| Crystal | Case | Functional | Remark | Fermi level position above the VBM [eV] |
|---|---|---|---|---|
| heavily silicon-doped BAs (F-43m, 2.3×10²¹ dopant atoms/cm³ on 6.25% of the boron sites) | periodic array of neutral dopants, at the undoped r2SCAN lattice, no spin-orbit coupling | HSE06 on r2SCAN geometries | this method missed its lab check; the Fermi level is uncertain | 2.113 |